Computed values

rhombohedral Ni6In2O9 (space group R-3) was studied in r2SCAN+U, where its cell volume per atom equals 10.4 Å³/atom.

Within r2SCAN+U, KCuO2 (space group Pnma) is found to have a theoretical minimum vertical gap between the valence and conduction bands of 1.99 eV.

Within r²SCAN, the (011) face of orthorhombic RhIrSb (space group Pnma) is found to have a WF of 4.63 eV.

Within r2SCAN+rVV10, CuZn9S9I (space group Pmc21) is found to have a cell volume per atom of 20.1 Å³/atom.

rhombohedral perovskite LaGaO3 was studied in HSE, where its theoretical minimum vertical gap between the valence and conduction bands equals 5.63 eV and its volumetric mass density equals 7.26 g/cm^3. Experimentally, LaGaO3 (orthorhombic perovskite, Pnma) has a band gap of 4.4 eV. Experimentally, LaGaO3 (perovskite, Pnma) has a density of 7.208 g/cm³ (from unit-cell volume).

Pd3Hg (space group P63/mmc) was studied in r²SCAN, where its K0 equals 155 GPa.

Within r²SCAN, the (001) face of triclinic Sr5Ru8O24(O2)2 (space group P-1) is found to have a γ_surf of 0.34 J/m².

Within r²SCAN, tetragonal ordered Hf0.5Ti0.5Ru (space group P4/mmm) is found to have a cell volume per atom of 15.7 Å³/atom.

Within r2SCAN+rVV10, the (100) surface of L12 Cu3Ag (space group Pm-3m) is found to have a γ_surf of 1.72 J/m².

Within HSE, orthorhombic BaSc2S4 (space group Pnma) is found to have a theoretical bandgap energy of 2.26 eV.

Within r²SCAN, the (0001) face of hexagonal Ni3Ga2Ge (space group P6_3/mmc) (alternative termination, non-spin-polarized) is found to have a WF of 4.64 eV.

Within GGA-PBEsol, the (211) face of A15 V3Sb (space group Pm-3n) is found to have a WF of 4.09 eV.